DFT results

tetragonal AuLiSb (#129) was studied in PBEsol, where its density of states at the Fermi energy equals 0.465 states/eV per atom.
In experiments on O2Si (amorphous), the band gap is 8.8 eV (photoconductivity threshold taken as the gap). Within r2SCAN, tetragonal O2Si (#141) is found to have a calculated electronic band gap of 7.2 eV.
Within PBEsol, tetragonal Ge3LaRh (#107) (+2.4% (110) biaxial strain) is found to have a volume of 20 Å³/atom.
Within SevenNet-l3i5+D3(BJ) (machine-learned potential), löllingite-type As2Ru (+3% (001) biaxial strain) is found to have an E_strained − E_unstrained of 32.64 meV per atom and a mean in-plane normal stress in the tension-positive convention of 9.997 GPa.
Within GFN1-xTB (tight binding), trigonal Mo2NbS8W (#156) (remark: without LO-TO splitting) is found to have a highest Γ-point phonon frequency of 441 cm^-1.
Within r2SCAN, hexagonal perovskite Cl3NiRb (-0.75% (0001) biaxial strain) is found to have a magnetization M of 0.4 μB/atom.
Sr2TiSnO6 (I4/m) (-3% biaxial strain in the (100) plane) was studied in PBEsol, where its cell parameter along the c axis equals 7.789 Å, its mass per unit volume equals 6.030 g/cc, its mean nearest-neighbour distance equals 2.056 Å, its distance from tin to the closest atom in its first coordination shell equals 1.997 Å, its distance from Sn to its farthest first-shell neighbor equals 2.047 Å and its εzz (z normal to the (100) plane) equals 2.335 %.
Within PBE, orthorhombic MoN2W (#25) (ε_[100] = +1.5%, uniaxial) is found to have a DOS within ~0.2 eV of EF of 0.542 states/eV per atom, an average electron speed at the Fermi level of 5.275 10⁵ m/s, an E_strained − E_unstrained of 3.608 meV per atom and an axial stress under uniaxial loading (tensile positive) of 7.436 GPa.
CoNi3GeSi3 (Pm) (at 6 GPa) was studied in r²SCAN+rVV10, where its calculated electronic band gap equals 0.0 eV.
Within PET-MAD-S 1.6 (machine-learned potential), Nb2S5 (Pbam) is found to have a volume of 28 Å³/atom.
tetragonal Hf2O8ScTa (#82) (+3% (001) biaxial strain) was studied in rSCAN, where its calculated smallest direct gap equals 4.170 eV.
trigonal CSiSn2 (#156) (ε_[0001] = -1.2%, uniaxial) was studied in PBEsol, where its DOS within ~0.2 eV of EF equals 0.166 states/eV per atom, its average electron speed at the Fermi level equals 3.626 10⁵ m/s, its E_strained − E_unstrained equals 1.568 meV per atom and its axial stress under uniaxial loading (tensile positive) equals -1.972 GPa.